{"compound": "HfWN2", "space_group": "P3m1, trigonal", "method": "DFT-PBE", "density of states N(E) averaged over approximately EF ± 0.2 eV [states/eV per atom]": 0.264}
{"compound": "AuLi3", "space_group": "Pm-3m, cubic", "method": "DFT (r2SCAN)", "density of states N(E) averaged over approximately EF ± 0.2 eV [states/eV per atom]": 0.308}
{"compound": "MoPtSi", "space_group": "I4mm, tetragonal", "system": "using the MoGeSi cell parameters", "method": "DFT (LDA)", "density of states N(E) averaged over approximately EF ± 0.2 eV [states/eV per atom]": 0.856, "Fermi velocity averaged over the Fermi surface [10⁵ m/s]": 3.950}
{"compound": "CoMo", "space_group": "Pm-3m", "method": "revTPSS", "density of states N(E) averaged over approximately EF ± 0.2 eV [states/eV per atom]": 1.038, "spin polarisation in the vicinity of the Fermi level [%]": 2.50, "maximum local spin moment [μ_B]": 1.594}